[r2SCAN meta-GGA] amorphous In-Zn oxide (In:Zn = 5:1), In atom (bonded to 6 O; 3.87 Å from the defect) at an O vacancy with one H 4.1 Å away (charge +1; as H on metal; the missing O was bonded to 4 In; the metals nearest to the vacant site are In at 2.2 Å, In at 2.3 Å, In at 2.5 Å, In at 2.7 Å and Zn at 2.9 Å) (remark: such values missed their lab check, which had only other elements; a learned potential made the glass; the sign means little, as η is near 1): nuclear quadrupole interaction constant C_Q(¹¹⁵In) = -218 MHz, EFG asymmetry parameter η = 0.99
[r2SCAN meta-GGA] amorphous In-Ga-Zn oxide (In:Ga:Zn = 2:3:1), In atom (bonded to 6 O at 2.08 to 2.47 Å), defect-free, quenched sample 3 (remark: such values missed their lab check, which had only other elements; a learned potential made the glass): nuclear quadrupole interaction constant C_Q(¹¹⁵In) = -86 MHz, EFG asymmetry parameter η = 0.89
[HSE06 on r²SCAN geometries] a-InGaO (In:Ga = 3:1), In atom (bonded to 6 O; 2.79 Å from the defect) at interstitial H (charge -1; as a hydroxyl; nearest metals Ga at 2.4 Å, In at 2.6 Å, In at 2.7 Å, In at 2.8 Å and In at 2.9 Å) (remark: such values missed their lab check, which had only other elements; a learned potential made the glass; metals trap two of the electrons, and in HSE06 such forms are almost never as stable as charge +1; includes a lasting rearrangement of the glass): nuclear quadrupole interaction constant C_Q(¹¹⁵In) = 151 MHz
[r2SCAN meta-GGA] a-InGaO (In:Ga = 1:1), In atom (neighbours O at 2.05, 2.06, 2.08, 2.22 and 2.23 Å; nearest metal In at 3.29 Å; 2.56 Å from the defect) at interstitial H (charge +1; as a hydroxyl; nearest metals Ga at 2.4 Å, In at 2.6 Å, In at 2.6 Å, In at 2.7 Å and In at 2.9 Å) (remark: such values missed their lab check, which had only other elements; a learned potential made the glass): nuclear quadrupole interaction constant C_Q(¹¹⁵In) = 200 MHz, EFG asymmetry parameter η = 0.54
[HSE06 on r²SCAN geometries] amorphous indium gallium zinc oxide with an atomic ratio of In:Ga:Zn = 2:1:3, In atom (bonded to 4 O at 2.04 to 2.12 Å), defect-free quenched configuration #5 (remark: such values missed their lab check, which had only other elements; a learned potential made the glass; the sign means little, as η is near 1): nuclear quadrupole interaction constant C_Q(¹¹⁵In) = -293 MHz
[HSE06 on r²SCAN geometries] a-InZnO (In:Zn = 2:1), In atom (bonded to 6 O; 3.73 Å from the defect) at interstitial H (charge -1; as a hydroxyl; nearest metals Zn at 2.4 Å, In at 2.5 Å, Zn at 2.6 Å, In at 2.8 Å and In at 3.1 Å) (remark: such values missed their lab check, which had only other elements; a learned potential made the glass; metals trap two of the electrons, and in HSE06 such forms are almost never as stable as charge +1; includes a lasting rearrangement of the glass): nuclear quadrupole interaction constant C_Q(¹¹⁵In) = 111 MHz
[r2SCAN meta-GGA] glassy In2O3, In atom (bonded to 7 O; 3.65 Å from the defect) at an O vacancy with one H 2.1 Å away (charge -1; as H on metal; the missing O was bonded to 3 In; the metals nearest to the vacant site are In at 1.6 Å, In at 1.8 Å, In at 2.1 Å, In at 3.6 Å and In at 3.8 Å) (remark: such values missed their lab check, which had only other elements; a learned potential made the glass; it may ionize in a larger cell; metals trap two of the electrons, and in HSE06 such forms are almost never as stable as charge +1): nuclear quadrupole interaction constant C_Q(¹¹⁵In) = 105 MHz, EFG asymmetry parameter η = 0.57
[HSE06 on r²SCAN geometries] amorphous indium gallium zinc oxide with an atomic ratio of In:Ga:Zn = 3:2:1, In atom (with a share of the trapped electrons; neighbours O at 2.18, 2.19 and 2.36 Å; nearest metal Zn at 3.01 Å; 2.35 Å from the defect) at an O vacancy holding one H (charge -1; as H on metal; the missing O was bonded to 4 In; nearest metals In at 1.9 Å, In at 2.1 Å, In at 2.4 Å, In at 2.9 Å and Ga at 3.5 Å) (remark: such values missed their lab check, which had only other elements; a learned potential made the glass; it may ionize in a larger cell; metals trap two of the electrons, and in HSE06 such forms are almost never as stable as charge +1): nuclear quadrupole interaction constant C_Q(¹¹⁵In) = -304 MHz, EFG asymmetry parameter η = 0.60
[HSE06 on r²SCAN geometries] amorphous indium gallium zinc oxide with an atomic ratio of In:Ga:Zn = 2:1:2, In atom (bonded to 6 O at 2.12 to 2.32 Å), defect-free quenched configuration #7 (remark: such values missed their lab check, which had only other elements; a learned potential made the glass): nuclear quadrupole interaction constant C_Q(¹¹⁵In) = 92 MHz
[HSE06 on r²SCAN geometries] amorphous In-Ga-Zn oxide (In:Ga:Zn = 10:1:1), In atom (bonded to 6 O; 3.82 Å from the defect) at an O vacancy (charge 0; the missing O was bonded to 3 In and 1 Zn; nearest metals In at 2.1 Å, In at 2.1 Å, Zn at 2.6 Å, In at 2.9 Å and Zn at 3.7 Å) (remark: such values missed their lab check, which had only other elements; a learned potential made the glass): nuclear quadrupole interaction constant C_Q(¹¹⁵In) = 151 MHz
[r2SCAN meta-GGA] a-InGaO (In:Ga = 1:2), In atom (bonded to 5 O; 3.81 Å from the defect) at an O vacancy with one H 3.6 Å away (charge -1; as H on metal; the missing O was bonded to 1 In and 2 Ga; the metals nearest to the vacant site are In at 1.5 Å, Ga at 1.7 Å, In at 2.5 Å, Ga at 3.0 Å and Ga at 3.3 Å) (remark: such values missed their lab check, which had only other elements; a learned potential made the glass; metals trap two of the electrons, and in HSE06 such forms are almost never as stable as charge +1; the sign means little, as η is near 1): nuclear quadrupole interaction constant C_Q(¹¹⁵In) = -174 MHz, EFG asymmetry parameter η = 0.95